Calculated properties

According to BEEF-vdW on rescaled rev-vdW-DF2 geometries, the Cu_Ti defect 3.1 Å beneath the Si/Ti-terminated (210) surface of TiSi (unit-cell axes b < c < a) (remark: the same calculation in rev-vdW-DF2 missed its lab check on pure metals) has a Cu_Ti defect formation energy with chemical potentials from solid Cu and solid Ti of 2.69 eV and a seg. energy (ref. like site at depth 5.1 Å, negative favors this site) of -0.14 eV.
At the rev-vdW-DF2 level, substitutional Mo on the Ti site 1.3 Å below the Si-terminated C49-TiSi2(021) surface (setting with a < c < b) (remark: this method missed its lab check on pure metals; the real surface would probably be partly covered by its own adatoms) shows a Mo_Ti defect formation energy with chemical potentials from solid Mo and solid Ti of 0.84 eV and a seg. energy (ref. like site at depth 4.5 Å, negative favors this site) of -0.21 eV.